First-principles data

Hf8ON2 [C2/m], (111) surface by r2SCAN+rVV10 => work function Φ 3.42 eV
lanthanum copper silicide (LaCuSi) [P6₃/mmc], (112̄4) slab by PBEsol => work function Φ 3.28 eV
Ru2B [P-3m1], (0001) surface by r2SCAN => work function Φ 4.93 eV
molybdenum nickel phosphide (MoNiP₂) [P6₃/mmc], (101̄3) slab, no spin by r2SCAN => work function Φ 4.88 eV
Bi₂TeSe₆ (201̄) [C2/m] by r2SCAN+D4 => work function Φ 5.90 eV
intermetallic CsK₄Bi₄ (100) [C2/m] by r2SCAN+rVV10 => work function Φ 2.11 eV
intermetallic La₃IrSn (001) [Pnma] by r2SCAN => work function Φ 2.42 eV
TiGeSi (130) [C2/c] by LDA => work function Φ 4.38 eV
zirconium oxide (Zr₃O) [P6₃22], (202̄1) slab by r2SCAN => work function Φ 3.17 eV
Bi₆SbO₁₂ (145̄0) [R3̄] by PBEsol => work function Φ 5.18 eV
intermetallic Ta₈Nb₃W₂ (010) [P1̄] by r2SCAN => work function Φ 4.08 eV
Os₂ThSiC (110) [Cmcm] by r2SCAN => work function Φ 2.95 eV
intermetallic Co₅Ga₃ (221) [Cmmm] by r2SCAN => work function Φ 4.70 eV
SrAg2Sn2 [I4/mmm], (112) surface by r2SCAN+rVV10 => work function Φ 4.23 eV
thorium tungsten germanide (ThWGe₂) [Pnma], (101) slab by r2SCAN+rVV10 => work function Φ 3.45 eV
Sc5ZrN4 [C2/m], (11-2) surface by r2SCAN+rVV10 => work function Φ 2.70 eV
MnRh [Pm-3m], (211) surface by r2SCAN => work function Φ 4.26 eV
NbSn2 [P6222], (11-20) surface by r2SCAN => work function Φ 4.22 eV
ScIrAl [Pnma], (011) surface by r2SCAN => work function Φ 2.87 eV
intermetallic MnGa₂ (121) [P1̄] by r2SCAN => work function Φ 4.15 eV
SrPd4Te2 [P42/mnm], (210) surface by r2SCAN => work function Φ 3.69 eV
Cr₃GeC (130) [Cmcm] by r2SCAN => work function Φ 4.62 eV
ruthenium iridium arsenide (RuIr₈As₂₃) [Pm], (010) slab by r2SCAN => work function Φ 4.84 eV
MoSi2-type AlAu₂ (001) [I4/mmm] by r2SCAN => work function Φ 4.86 eV